First-principles data

Calculations on CdMg<sub>3</sub>ZnS<sub>2</sub>Te<sub>3</sub> (Cm, No. 8) with r2SCAN+rVV10 yield an electron band mass of 0.20 m_e. With rSCAN, we obtain for ordered Sr<sub>0.8</sub>Ba<sub>0.2</sub>O (I4/mmm, No. 139) (remark: doubtful) an electron band mass of 0.53 m_e. With mBJ, we obtain for Rb2AgBiCl6 (Fm-3m) an electron band mass of 0.50 m_e. With HISS, we obtain for Mg<sub>2</sub>Zn<sub>3</sub>CdSe<sub>4</sub>Te<sub>2</sub> (Cm, No. 8) an electron band mass of 0.15 m_e. With HLE17, we obtain for Na<sub>2</sub>H<sub>2</sub>Cl<sub>3</sub>F (Pm, No. 6) an electron band mass of 0.56 m_e. With HSE06, we obtain for Mg6ZnS2Se5 (R3m) an electron band mass of 0.21 m_e. Calculations on Ge4S7O (Cm) with rVV10 yield an electron band mass of 0.41 m_e. With HSE06+D3(BJ), we obtain for AlSbSe<sub>3</sub> (C2/m, No. 12) an electron band mass of 0.85 m_e. Calculations on CaGa2O4 (Cmcm) with TASK yield an electron band mass of 0.32 m_e. With LDA, we obtain for LiTaN<sub>2</sub> (I-42d, No. 122) an electron band mass of 0.49 m_e. Calculations on PdPbF<sub>6</sub> (R-3, No. 148) with r2SCAN yield an electron band mass of 1.39 m_e. With AM05, we obtain for ScAlO<sub>3</sub> (P2<sub>1</sub>/m, No. 11) an electron band mass of 2.70 m_e. Calculations on CaC4Se4 (I41/amd) with AM05 (remark: doubtful) yield an electron band mass of 0.59 m_e. Calculations on CuAlW<sub>2</sub>O<sub>8</sub> (C2/c, No. 15) with HSEsol yield an electron band mass of 1.57 m_e. Calculations on Sc<sub>3</sub>SbS<sub>3</sub> (Cm, No. 8) with PBEsol yield an electron band mass of 2.99 m_e. Calculations on SrCaAsBr (R3m) with r2SCAN yield an electron band mass of 0.45 m_e.